Computed values

HSE06 predicts that a pair made of H at an interstitial site and F at an interstitial site in wurtzite gallium nitride (charge +1, spin 1/2, about C1 symmetry, nucleus: Ga with 4 N at 1.90 to 1.94 Å, 1.9 Å from the atom with the most spin) (remark: a lower, rearranged state exists) has a C_Q(⁶⁹Ga) of 28.7 MHz, a quadrupole asymmetry parameter of 0.04, an atomic spin population (Voronoi partitioning) of -0.003 electrons, a s contribution to the site's PAW-sphere spin magnetisation of -0.005 electrons, a p contribution to the site's PAW-sphere spin magnetisation of -0.011 electrons and an integrated d spin density inside the atomic PAW sphere of 0.010 electrons.
DD-PBE0 on HSE06 geometries gives a pair made of an O self-interstitial and Al on the Zn site in IGZO (InGaZnO₄) (space group P2/m, No. 10) (Ga and Zn ordered in rows, charge 0, spin 1/2, about C1 symmetry, nucleus: Ga with 4 O at 1.82 to 1.91 Å, 3.43 Å from the atom with the most spin) (remark: this charge is never the stable one) a C_Q(⁶⁹Ga) of -31.9 MHz and an atomic spin population (Voronoi partitioning) of -0.001 electrons.
r2SCAN on HSE06 geometries predicts that a pair made of the Ga vacancy and Ge on the Ga site in beta-gallium(III) oxide (charge -1, spin 1/2, on the Ga site with 4 O at a mean 1.84 Å and the Ga site with 4 O at a mean 1.84 Å, about Cs symmetry, nucleus: Ga with 4 O at 1.84 Å, 4.23 Å from the atom with the most spin) (remark: this charge is never the stable one) has a C_Q(⁶⁹Ga) of 17.7 MHz and an atomic spin population (Voronoi partitioning) of 0.004 electrons.
HSE06 predicts that Ga on the Ti site in rutile titanium dioxide (charge +1, spin 1, about Cs symmetry, nucleus: Ga with 6 O at 1.93 to 2.02 Å, part of the defect, 2.02 Å from the atom with the most spin) has a C_Q(⁶⁹Ga) of 6.10 MHz, a quadrupole asymmetry parameter of 0.31, an atomic spin population (Voronoi partitioning) of -0.013 electrons, a s contribution to the site's PAW-sphere spin magnetisation of -0.007 electrons, a p contribution to the site's PAW-sphere spin magnetisation of -0.012 electrons and an integrated d spin density inside the atomic PAW sphere of -0.001 electrons.
DD-PBE0 on HSE06 geometries gives Ga on the Sn site in cassiterite (tin dioxide) (charge 0, spin 1/2, about C2v symmetry, nucleus: Ga with 6 O at 1.90 to 2.20 Å, part of the defect, 2.2 Å from the atom with the most spin) a C_Q(⁶⁹Ga) of -10.3 MHz and an atomic spin population (Voronoi partitioning) of -0.006 electrons.